HSE06 run on calcium arsenide (No. 167) finished: theoretical smallest direct gap = 1.85 eV
r2SCAN+U run on InTi2RuO5 (No. 11) finished: V/N = 13.1 A^3/atom
r2SCAN+rVV10 run on RbF (I41/amd) finished: density = 4.04 g/cc, formation energy ΔEcp relative to the most competing phases = 71 meV atom⁻¹, cohesion energy = 3.70 eV per atom [measured: RbF (Fm-3m): cohesive energy 3.68 eV per atom; RbF (halite type, Fm-3m): density 3.86 g/cm³]
r²SCAN run on MnFeN2 (No. 122) finished: rigidity modulus = 56 GPa, E = 152 GPa
r²SCAN run on Cu5O4F (No. 2) finished: net spin moment = 0.00 μB per atom
r2SCAN+rVV10 run on BiNbSbSe6 (P3m1) (remark: the magnetic order is undecided) finished: max. atomic moment = 0.61 μB, magnetization = 0.00 T, magnitude of the spin polarisation P at the Fermi energy = 0.00 %, E(lowest non-FM order) − E(FM) = 0.0 meV per magnetic atom
r2SCAN+rVV10 run on Cr2NbN2 (No. 12) finished: V/N = 11.1 A^3/atom
r2SCAN+rVV10 run on Ti2SiS5 (P1) finished: max. atomic moment = 0.22 μB, magnitude of the spin polarisation P at the Fermi energy = 8 %
r2SCANh run on niobium oxyphosphate (No. 5) finished: theoretical smallest direct gap = 4.05 eV, density = 4.40 g/cc, formation energy ΔEcp relative to the most competing phases = 278 meV atom⁻¹
r2SCAN+DMFT at 600 K with a fixed double counting, paramagnetic run on Mo2MnB2 (No. 127), double counting: fixed, bands: r2scan, kelvin: 600 finished: gap in the paramagnetic DMFT spectral function = 0.0 eV, maximum persistent local moment μ_loc (one Cartesian component, paramagnetic DMFT) = 1.84 μB, largest equal-time local moment ⟨m_z²⟩^(1/2) from dynamical mean-field theory (DMFT) = 2.51 μB
r²SCAN run on La2Co3NiB4(010) surface (No. 21), non-spin-polarized finished: specific surface energy = 1.66 J/m2
r2SCAN+rVV10 run on manganese disilicide (No. 139) finished: ΔHf = -0.24 eV per atom
r²SCAN run on YGaMoO6 (No. 14) finished: density = 5.67 g/cc, formation energy ΔEcp relative to the most competing phases = 31 meV atom⁻¹, cohesion energy = 5.93 eV per atom
r2SCAN+rVV10 run on CrSiTeO7 (No. 1) finished: ΔHf = -1.94 eV per atom
r2SCAN+rVV10 run on MgGa2TiO6 (P-1) finished: V/N = 10.8 A^3/atom
HSE06 run on TaNb2O8 (C2/m) finished: theoretical smallest direct gap = 4.23 eV
r²SCAN run on K2CuMn2(SeH)Se3 (No. 39) finished: ΔHf = -0.88 eV per atom
r²SCAN run on Sr2Bi2NiMnGe2O12(010) surface (No. 9) (remark: perhaps lowered by a distortion) finished: specific surface energy = 1.57 J/m2
r2SCAN+rVV10 run on Mg3TiSe5 (No. 12) finished: net spin moment = 0.00 μB per atom
HSE06+D3 run on Fe3(PO4)(OH)6·3H2O (No. 160) finished: V/N = 8.6 A^3/atom
r2SCAN+rVV10 run on MnNb7Se14 (No. 174) finished: density = 5.97 g/cc, formation energy ΔEcp relative to the most competing phases = 46 meV atom⁻¹, cohesion energy = 5.02 eV per atom, density of states at the Fermi level = 0.37 per eV per atom
r2SCAN+U+rVV10 run on FeTaNb2O6F6 (No. 148) finished: density = 4.85 g/cc
r2SCAN+rVV10 run on HgTe (P-3m1), (01-13) surface (remark: perhaps lowered by a distortion) finished: specific surface energy = 0.18 J/m2
derived from the RPA on the spins' coupling (on r2SCAN+U's orbitals) run on Fe2O(SO4)2·8H2O (No. 2) finished: RPA stabilization energy of the lowest antiferro- or ferrimagnetic order over FM = 196 meV per magnetic atom
r²SCAN run on W3Pb (P4/nmm) finished: ΔHf = 0.05 eV per atom
r²SCAN run on Y2Mn3Se3Br6 (No. 161) finished: density = 3.85 g/cc, formation energy ΔEcp relative to the most competing phases = 139 meV atom⁻¹, cohesion energy = 3.89 eV per atom
r²SCAN run on Ca2Mn2C3 (C2/m) finished: rigidity modulus = 51 GPa, E = 131 GPa
r2SCAN+rVV10 run on rubidium hexafluorosilicate (No. 225) finished: bulk modulus K = 25 GPa
r²SCAN run on Ba3SrO3 (No. 160) finished: V/N = 24.7 A^3/atom
r²SCAN run on Fe3CoAl6 (No. 123) finished: theoretical bandgap energy = 0.00 eV
r2SCAN+U run on MgV3O4 (Pm-3m) finished: V/N = 9.9 A^3/atom
r²SCAN run on WRe3 (P42/mmc) finished: theoretical bandgap energy = 0.00 eV